| crystal | system | method | remark | result |
|---|---|---|---|---|
| clean Si(001)-2×1, with one Sn atom in the nearest like top site that isn't bonded to the site | reaction BH3(g) → BH2* + H* (dissociative adsorption) at the two atoms of one dimer (bare Si and bare Si), 2.36 nm² cell | RPBE//r2SCAN+rVV10 | r2SCAN+rVV10 missed its lab check on barriers | activation energy with respect to the adsorbed reactant 0.10 eV; ETS relative to separated reactants -1.51 eV; backward reaction barrier 0.04 eV |
| gaseous SbCl2 | name: antimony dichloride | CCSD(T)//ωB97X-D3(BJ) | not checked against measurements; a ground state's spin is unsure | adiabatic electron affinity (EA_a) 1.89 eV; vertical electron detachment energy of the anion 1.98 eV |
| elemental silicon-I | complex formed by substitutional C and substitutional S, charge +1, spin 1/2, about C3v symmetry, nucleus: Si with 4 Si at 2.35 to 2.37 Å, 3.37 Å from the atom with the most spin, mean of 3 alike | HSE | sensitive to the k-mesh; rough, as it's sensitive to the k-mesh; the isotropic part lacks core polarization | ²⁹Si Fermi contact term -34.0 MHz; A_dip(²⁹Si) (A∥ = A_iso + 2A_dip) -6.30 MHz |
| a-InGaZnO4 at a low density of 4.75 g/cm³ | Ga atom (bonded to 4 O; 3.99 Å from the defect) at an O vacancy holding two H (charge +2; as one H on metal and a hydroxyl; the missing O was bonded to 1 Ga and 2 Zn; nearest metals Ga at 1.8 Å, Zn at 2.5 Å, Zn at 2.8 Å, In at 3.1 Å and Ga at 3.7 Å) | HSE06 on r2SCAN geometries | such values missed their lab check; a learned potential made the glass | C_Q(⁷¹Ga) 13.0 MHz |